Calculated properties

Formula; Space group; Theory; Result
YAgAu; I4mm, No. 107; r2SCAN meta-GGA; "average Bader volume of Y 14.8 Å3; average Bader volume of Ag 22.1 Å3; average Bader volume of Au 26.1 Å3"
La4Cd3In; R-3m, No. 166; r2SCAN meta-GGA; "average Bader volume of La 27.0 Å3; average Bader volume of Cd 33.2 Å3; average Bader volume of In 37.2 Å3"
chalcopyrite CuBSe2; I-42d, No. 122; r2SCAN meta-GGA; "average Bader volume of Cu 14.1 Å3; average Bader volume of B 7.1 Å3; average Bader volume of Se 23.2 Å3"
YCrSe3; Pnma, No. 62; r2SCAN meta-GGA; "average Bader volume of Y 15.4 Å3; average Bader volume of Cr 10.6 Å3; average Bader volume of Se 27.2 Å3"
TaNb3Ru4; P4/mmm; r2SCAN meta-GGA; "average Bader volume of Ta 12.6 Å3; average Bader volume of Nb 13.7 Å3; average Bader volume of Ru 18.3 Å3"
Sr5Zn4In; P4/mmm, No. 123; r2SCAN meta-GGA; "average Bader volume of Sr 22.1 Å3; average Bader volume of Zn 36.8 Å3; average Bader volume of In 43.8 Å3"
Co2RhIr2; Cmmm, No. 65; r2SCAN meta-GGA; "average Bader volume of Co 9.7 Å3; average Bader volume of Rh 13.4 Å3; average Bader volume of Ir 15.9 Å3"
Zr4O; Cmce, No. 64; r2SCAN meta-GGA; "average Bader volume of Zr 21.4 Å3; average Bader volume of O 10.3 Å3"
NbMnGa2; P4/mmm, No. 123; r2SCAN meta-GGA; "average Bader volume of Nb 15.8 Å3; average Bader volume of Mn 13.0 Å3; average Bader volume of Ga 16.3 Å3"
LaMnGe2; Cmcm, No. 63; r2SCAN meta-GGA; "average Bader volume of La 22.9 Å3; average Bader volume of Mn 14.9 Å3; average Bader volume of Ge 23.6 Å3"
Ti3SnH2; Ama2, No. 40; r2SCAN meta-GGA; "average Bader volume of Ti 12.2 Å3; average Bader volume of Sn 27.9 Å3; average Bader volume of H 5.8 Å3"
Sr2Rh3PdGe4; P-4m2, No. 115; r2SCAN meta-GGA; "average Bader volume of Sr 17.4 Å3; average Bader volume of Rh 21.3 Å3; average Bader volume of Pd 20.0 Å3; average Bader volume of Ge 17.8 Å3"
ZrTa5; Cmmm; r2SCAN meta-GGA; "average Bader volume of Zr 15.3 Å3; average Bader volume of Ta 19.4 Å3"
Ba4Sb2N; I4/mmm, No. 139; r2SCAN+rVV10; "average Bader volume of Ba 29.4 Å3; average Bader volume of Sb 58.9 Å3; average Bader volume of N 18.7 Å3"
C23H16S; P-1, No. 2; r2SCAN+rVV10; "average Bader volume of C 10.9 Å3; average Bader volume of H 6.7 Å3; average Bader volume of S 24.7 Å3"
Au2TiAl; Fm-3m, No. 225; r2SCAN meta-GGA; "average Bader volume of Au 23.9 Å3; average Bader volume of Ti 10.0 Å3; average Bader volume of Al 8.1 Å3"
PtAu3Bi6; P21/c, No. 14; r2SCAN+rVV10; "average Bader volume of Pt 24.2 Å3; average Bader volume of Au 24.0 Å3; average Bader volume of Bi 27.3 Å3"
C10H16Cl4N6Pd; P-1, No. 2; r2SCAN+rVV10; "average Bader volume of Pd 21.2 Å3; average Bader volume of C 9.3 Å3; average Bader volume of N 15.0 Å3; average Bader volume of H 4.2 Å3; average Bader volume of Cl 29.8 Å3"
SrCo2O4; Pmmn, No. 59; r2SCAN+U; "average Bader volume of Sr 17.7 Å3; average Bader volume of Co 7.2 Å3; average Bader volume of O 12.1 Å3"
ordered K0.5Na0.5GaI2; P2/m, No. 10; r2SCAN+rVV10; "average Bader volume of K 21.4 Å3; average Bader volume of Na 10.9 Å3; average Bader volume of Ga 25.3 Å3; average Bader volume of I 52.6 Å3"
Mg2Ir5BeB2; P4/mbm; r2SCAN meta-GGA; "average Bader volume of Mg 4.9 Å3; average Bader volume of Ir 19.5 Å3; average Bader volume of Be 2.1 Å3; average Bader volume of B 6.3 Å3"
HfRhPtCu; Pmmm, No. 47; r2SCAN meta-GGA; "average Bader volume of Hf 11.8 Å3; average Bader volume of Rh 16.9 Å3; average Bader volume of Pt 19.4 Å3; average Bader volume of Cu 11.8 Å3"
MnCoCuGa; F-43m, No. 216; r2SCAN meta-GGA; "average Bader volume of Mn 11.2 Å3; average Bader volume of Co 13.0 Å3; average Bader volume of Cu 12.9 Å3; average Bader volume of Ga 13.2 Å3"
Cu3Pt3Se8; R-3m; r2SCAN meta-GGA; "average Bader volume of Cu 14.4 Å3; average Bader volume of Pt 17.7 Å3; average Bader volume of Se 24.8 Å3"